Formula, Symmetry, Theory, Result
GeSnO2, Cmc21, DFT-LDA, electron effective mass 0.43 m0
Ba2Sn2Se3Te3, P-6m2, DFT (PBE), density of states within about 0.2 eV of the Fermi energy 0.391 states/eV per atom